compound	symmetry	functional	largest longitudinal e [C/m²]	largest longitudinal d [pC/N]	largest shear d [pC/N]	size of hydrostatic d [pC/N]	largest longitudinal g [mV m/N]	largest thickness coupling k2 [%]
hexagonal La3AgGeS7	P6_3	DFT-r2SCAN	0.57	10.4	14.0	1.5	67.2	2.0
ScAlCO	P63mc	DFT-r2SCAN	1.49	5.2	6.1	0.7	40.6	4.8
tetragonal Ag2MgSiS4	I-42m	DFT-r2SCAN	0.34	7.4	14.0	0.0	103	1.7
rhombohedral CaLaPTe	R3m	r2SCAN+rVV10 and r2SCAN	0.22	2.5	4.3	0.1	19.2	0.2